Computed values

compound & space group & case & method & remark & result \\
\hline
amorphous In-Ga-O with In:Ga = 1:2 & - & Ga atom (bonded to 5 O; 3.92 Å from the defect) at an O vacancy holding two H (charge 0; as two H on metals; the missing O was bonded to 2 In and 1 Ga; nearest metals Ga at 1.9 Å, Ga at 2.7 Å, In at 2.9 Å, Ga at 3.2 Å and In at 3.3 Å) & r2SCAN & such values missed their lab check; a learned potential made the glass & ⁷¹Ga C_Q 15.5 MHz; asymmetry parameter of the nuclear quadrupole interaction 0.43 \\
GeO2(110) (rutile, P4_2/mnm, clean surface) & - & etch step CF3I(g) → CF3 (on 1 O) + I (on 1 Ge) (CF3I breaking its C-I bond), 1.07 nm² slab model & r²SCAN+rVV10 & not checked against measurements; sensitive to the slab's thickness & ΔE‡ relative to the adsorbed reactants 1.70 eV; relative TS energy (separated reactants = 0) 0.93 eV; Ea,rev 2.83 eV; overall barrier height (largest energy of any state relative to any preceding state) 1.70 eV \\
product complex of the gas-phase protolysis Ir(cod)Cp + HI → Ir(cod)I + CpH & - & singlet; cod: 1,5-cyclooctadiene & ωB97X-D3(BJ) & - & r_H–C (bond formed during the reaction) 1.09 Å; H-C MBO (bond formed on reaction) 0.95 \\
HfSiO4 & I41/amd & Bi on Hf's site, charge 0, spin 1/2, about D2d symmetry, nucleus: O with 1 Si at 1.63 Å, 1 Hf at 2.12 Å and 1 Bi at 2.35 Å, 2.35 Å from the atom with the most spin, mean of 4 alike & DD-PBE0 on HSE06 geometries & - & isotropic ¹⁷O hyperfine constant A_iso -14.3 MHz; anisotropic ¹⁷O hyperfine coupling constant b (A∥ = a + 2b) -10.7 MHz; quadrupolar coupling constant χ of oxygen-17 3.25 MHz; Voronoi spin population of the atom 0.061 electrons \\
hydroxylated α-Al2O3(0001), with 15.3 bridging OH per nm² & - & N atom (in C10H24N3W; bonded to C and W; accepting an H bond from O; one of 2 alike) of the adsorbed product of the step O-H* + W(NtBu)2(NMe2)2 → O-W(NtBu)2(NMe2)* + HNMe2, coverage 0.73 per nm² & r²SCAN on r²SCAN+rVV10 geometries & the product may have lower forms & initial-state Bader charge of N (no core hole) -1.22 e; Bader atomic charge q(N) in the core-hole final state, hole charge counted -1.13 e; adsorbate Bader electron gain in the core-hole state (overstates charge transfer) 0.21; CLS_max − CLS_min for N 1s over like atoms (initial state) 0.20 eV \\
Si-terminated C49-TiSi2(021) surface with one Si atom 0.3 Å below it replaced by S & - & a < c < b axis convention, S leaves the site on relaxation & rev-vdW-DF2 & this method missed its lab check on pure metals; the real surface would probably be partly covered by its own adatoms & S_Si defect formation energy with chemical potentials from gas-phase H2S minus H2 for S and the elemental solid for Si -1.60 eV; energy of segregation from the corresponding site 5.1 Å deep to this site (negative if favorable) -1.91 eV \\
tetragonal ordered AlSb0.5As0.5 & P-4m2 & oxygen atom occupying an arsenic lattice site, chemically ordered alloy & r²SCAN+rVV10 & - & oxygen Bader net charge at a total defect charge of +1 -1.79 e; oxygen Bader net charge at a total defect charge of -1 -1.82 e \\
interstitial hydrogen in amorphous indium tin zinc oxide (In:Sn:Zn = 3:1:2) & - & EF = EC, 16 sampled sites capable of trapping electrons & HSE06 (relaxed in HSE06) & a learned potential made the glass; not checked against measurements & share of sites most stable in charge state +1 100 % \\
interstitial Ga near the a-SiO2/a-InGaZnO4 interface in structure model 2 & - & within amorphous SiO2, 2.3 Å off interface 2, attached to 5 O in charge state q = +3, to 1 O in charge state q = +1 & HSE06 & one site in one model & net spin magnetic moment in charge state +1 0.00 μ_B; nearest-neighbour distance of the Ga atom (Ga–O), q = +1 2.049 Å; IAO-based partial atomic charge on Ga at total charge +1 0.52 e \\
RuO4 adsorbed on Ge(100)-(2×1), with one H on each dimer atom & - & coverage 0.78 per nm², reacted: split into GeRuO3H (with GeH from the surface, on Ge) and O (on Ge), 1 Ru-O bond opened & r²SCAN+rVV10 & not checked against measurements; other products may be lower & energy of reactive adsorption from the gas phase, negative for exothermic adsorption -3.71 eV \\
the gas-phase ligand exchange TaH(CH3)3Cl + SiH4 → TaH2(CH3)3 + SiH3Cl & - & - & transition-state theory with Eckart tunneling on PW6B95-D3(BJ)//ωB97X-D3(BJ) & not checked against measurements & log₁₀[k∞(100 °C)/(cm³ molec⁻¹ s⁻¹)] -25.1; log₁₀[k∞(200 °C)/(cm³ molec⁻¹ s⁻¹)] -22.7; log₁₀[k∞(300 °C)/(cm³ molec⁻¹ s⁻¹)] -21.1; log₁₀[k∞(400 °C)/(cm³ molec⁻¹ s⁻¹)] -19.9 \\
reaction Rh(CH2CHCHCH2)(Cp)* → Rh(cyclo[CCHCHCHCH])(CH2CHCHCH2)* + H* on Rh(111) precovered with 7.6 CO per nm² & - & lateral cell area: 1.57 nm² & harmonic transition-state theory on r²SCAN+rVV10//rev-vdW-DF2 & the same calculation in rev-vdW-DF2 missed its lab check on clean surfaces' barriers; an adsorbate's ring lies on the surface, and has nearly left its metal; the barrier may be too low, as DFT didn't follow the whole path; the slab's lower magnetic state isn't used; may be too fast, as any rise to the separated fragments isn't counted & decadic logarithm of the forward rate coefficient in s⁻¹ at 200 °C 4.9; decadic logarithm of the forward rate coefficient in s⁻¹ at 300 °C 6.4; decadic logarithm of the forward rate coefficient in s⁻¹ at 400 °C 7.4 \\
4H-SiC & - & magnesium atom occupying a silicon lattice site complexed with a boron atom occupying a carbon lattice site, 4H polytype, charge -2, spin 1/2, on the quasi-cubic site of C and the quasi-cubic site of Si, about C3v symmetry, nucleus: Si with 4 C at 1.82 to 1.91 Å, 4.95 Å from the atom with the most spin, mean of 3 alike & r²SCAN on HSE06 geometries & - & Voronoi spin population of the atom 0.005 electrons \\
PtCoO2 & R-3m & delafossite structure, in tension along [10-10], other stresses relaxed & r2SCAN & - & smallest cobalt–oxygen separation at maximum stress between atoms that were neighbours at zero strain 1.91 Å; d_max(Co–O) at peak stress over pairs that are neighbors at zero strain 2.15 Å; smallest platinum–oxygen separation at maximum stress between atoms that were neighbours at zero strain 1.98 Å; d_max(Pt–O) at peak stress over pairs that are neighbors at zero strain 1.98 Å \\
β-Ga2O3 & C2/m & gallium monovacancy complexed with a beryllium atom occupying a gallium lattice site, charge -1, spin 1/2, on the Ga site with 4 O at a mean 1.84 Å and the Ga site with 6 O at a mean 2.00 Å, about C1 symmetry, nucleus: Ga with 5 O at 1.87 to 1.99 Å, part of the defect, 3.3 Å from the atom with the most spin & HSE06 & this charge is never the stable one; the ground state is unsure; the sign means little, as η is near 1 & nuclear quadrupole coupling constant (NQCC) of gallium-69 30.8 MHz; nuclear quadrupole coupling asymmetry η 0.95 \\
a free-standing (001) film of 6 cation layers cut from tetragonal (P42/nmc) HfO2 & - & indexed on a 3.6 × 3.6 × 5.2 Å cell, with 4 H2O taken up on each face per 25 Å² cell & one-shot HSE06 on r²SCAN+rVV10 orbitals and geometries & not checked against measurements; it may have no barrier to the lower form; only metastable & formation energy relative to monoclinic P21/c bulk and gas-phase H2O at 0 K 36.2 meV per cation \\